Crystal  Symmetry  Functional  G [GPa]  Young's modulus [GPa]  Negative ratio of transverse to axial strain  Mass density [g/cm³]  Bulk modulus [GPa]  Universal anisotropy
Mg(VO)2(PO4)2·4H2O  I4/m, tetragonal  r2SCAN+U  32.9  86.7  0.32  2.66  78.4  1.2
Sc3HfIr2  Pmc2_1, orthorhombic  DFT-r2SCAN  25.0  69.6  0.39  9.75  105  1.4
BaCo6As4  I4/mmm, tetragonal  DFT-r2SCAN  65.8  167  0.27  7.67  120  0.19
La4TiO4Se4  C2/m, monoclinic  DFT-r2SCAN  36.8  93.9  0.27  5.68  68.2  0.39
CuMnO3  P-1  r2SCAN+U  78.6  205  0.31  5.71  166  0.88
SrGa4O7  C2/c, monoclinic  DFT-r2SCAN  37.5  100  0.34  4.65  102  0.78
C10H7BrN2O2  P-1, triclinic  r2SCAN+rVV10  4.6  12.2  0.33  1.90  11.2  9.7
ordered La4Ge2.5Si0.5  I-4, tetragonal  DFT-r2SCAN  30.4  76.3  0.25  6.03  51.7  0.15
Co2Rh5Pt5  C2/m  DFT-r2SCAN  113  294  0.30  15.8  244  0.43
C14 YOs2  -  DFT-r2SCAN  50.3  140  0.40  14.5  224  0.09
Na3OsO4(OH)2  P21/m  DFT-r2SCAN  19.1  50.0  0.31  4.32  40.4  1.6
CaNiF4  C2/c, monoclinic  r2SCAN+U  42.7  111  0.30  3.96  92.8  0.29
Y2SbSe  Pmmn, orthorhombic  r2SCAN+rVV10  44.4  111  0.25  5.91  74.0  1.4
Ni3RuAl4  P4/mmm, tetragonal  DFT-r2SCAN  96.2  246  0.28  6.56  185  0.65
LaGaAl2  Cmcm, orthorhombic  DFT-r2SCAN  43.1  106  0.23  4.93  66.0  0.84
LuCuSn  P63mc  DFT-r2SCAN  61.2  149  0.22  9.69  87.8  0.14
Ca2Pd4InGe3  P-4m2  DFT-r2SCAN  25.7  70.9  0.38  7.15  93.2  0.50
Sr4N2S  Cmcm, orthorhombic  DFT-r2SCAN  29.2  74.8  0.28  4.20  56.4  0.23
LaCr4N4  I4/m, tetragonal  DFT-r2SCAN  130  315  0.21  6.64  183  0.05
Ta3Al2Si4  C2, monoclinic  DFT-r2SCAN  132  318  0.20  8.70  176  0.23
Co2RuIr2  P-3m1  DFT-r2SCAN  168  423  0.26  15.5  292  0.23
Y3Pd12Bi  P4/mmm  DFT-r2SCAN  56.3  149  0.32  10.6  140  0.26
Y2PdAg  P4/mmm, tetragonal  DFT-r2SCAN  27.3  73.7  0.35  7.20  82.6  0.06
CeNi2Al3  P6/mmm, hexagonal  DFT-r2SCAN  77.5  190  0.22  5.82  114  0.06
MgAl2TeS6  C2/c  DFT-r2SCAN  27.6  70.8  0.28  3.06  53.6  0.25
copper metaphosphate (CuP2O6)  C2/c, monoclinic  DFT-r2SCAN  32.2  81.4  0.26  3.42  47.8  2.1
HfNi6Si4  P-6m2, hexagonal  DFT-r2SCAN  84.1  222  0.32  8.12  207  0.13
Ti2InSb3  P-4m2, tetragonal  DFT-r2SCAN  51.4  129  0.25  7.26  87.0  0.53
Sr4Ca3Au2  C2/m, monoclinic  DFT-r2SCAN  9.0  23.4  0.31  4.00  20.2  0.52
La6IrAg5  Cmmm  DFT-r2SCAN  14.5  40.2  0.39  8.08  59.4  0.05
Ba2YInSe5  Cmc2_1, orthorhombic  r2SCAN+rVV10  23.0  58.1  0.26  5.42  39.5  0.49
ZrTiPd2Sn2  Pm  DFT-r2SCAN  56.6  148  0.31  7.95  129  0.15